Simulation summary

Ca$_3$Ti$_2$O$_7$(100) (Cmc2$_1$) grown on MgS(100) (Fm$\bar{3}$m)
functional: r2SCAN+rVV10
ideal work of separation: 1.54 J/m2
shortest distance across the interface: 2.19 Å
dipole-induced potential shift at the interface: -2.85 eV

TaSb$_2$(10$\bar{1}$) (C2/m) grown on Ni(110) (Fm$\bar{3}$m)
functional: r2SCAN+rVV10
ideal work of separation: 2.54 J/m2
shortest distance across the interface: 2.40 Å
work function difference (TaSb$_2$ minus Ni): 0.581 eV

Pb$_2$ZrTiO$_6$(110) (I4mm) [perovskite (100)] grown on ZrO$_2$(001) (P4$_2$/nmc)
functional: r2SCAN+rVV10
ideal work of separation: 1.54 J/m2
shortest distance across the interface: 1.94 Å
dipole-induced potential shift at the interface: -1.24 eV

Ba$_3$MgNb$_2$O$_9$(0001) (P$\bar{3}$m1) grown on SnO$_2$(101) (P4$_2$/mnm)
functional: r2SCAN+rVV10
ideal work of separation: 1.34 J/m2
shortest distance across the interface: 2.02 Å
dipole-induced potential shift at the interface: -2.53 eV

P4/mmm MnAl(001) on Cmc21 SrBi2Ta2O9(100)
functional: r2SCAN+rVV10
remark: this method failed a lab check: work of separation
ideal work of separation: 2.99 J/m2

Imma NiFe2O4(010) [spinel (110)] on P4mm BaTiO3(110), fit 2
functional: r2SCAN+rVV10
ideal work of separation: 2.62 J/m2
shortest distance across the interface: 1.89 Å
dipole-induced potential shift at the interface: 0.646 eV

Ni$_3$Se$_2$(10$\bar{1}$1) (R32) grown on Ru(10$\bar{1}$0) (P6$_3$/mmc)
functional: r2SCAN+rVV10
ideal work of separation: 2.91 J/m2
shortest distance across the interface: 2.33 Å
work function difference (Ni$_3$Se$_2$ minus Ru): -0.210 eV

ZnSe(110) (F$\bar{4}$3m) grown on ZrOS(110) (P2$_1$3)
functional: r2SCAN+rVV10
ideal work of separation: 1.10 J/m2
shortest distance across the interface: 2.32 Å
dipole-induced potential shift at the interface: 0.412 eV

GdAlO$_3$(001) (Pnma) grown on Si(110) (Fd$\bar{3}$m)
functional: r2SCAN+rVV10
ideal work of separation: 2.18 J/m2
shortest distance across the interface: 1.77 Å
dipole-induced potential shift at the interface: -2.48 eV

cesium hexachloroplatinate (111) (Fm-3m) covered by Ti2AlC(0001) (P63/mmc)
functional: r2SCAN+rVV10
remark: this method failed a lab check: work of separation
ideal work of separation: 2.14 J/m2

P63/mmc WB2(0001) on Fm-3m TiN(100), fit 2
functional: r2SCAN+rVV10
ideal work of separation: 2.94 J/m2
shortest distance across the interface: 2.25 Å
work function difference (WB$_2$ minus TiN): 2.06 eV

Pt(111) (Fm$\bar{3}$m) grown on Nb(110) (Im$\bar{3}$m)
functional: r2SCAN+rVV10
ideal work of separation: 5.57 J/m2
shortest distance across the interface: 2.52 Å
work function difference (Pt minus Nb): 0.999 eV